{"formula": "rock-salt LaO", "sg": "Fm-3m", "case": "(311) surface", "xc": "r²SCAN+rVV10", "work function [eV]": 2.54}
{"formula": "CsNaLu2Te4", "sg": "P63/mmc", "xc": "r²SCAN+rVV10", "theoretical E_gap [eV]": 1.53}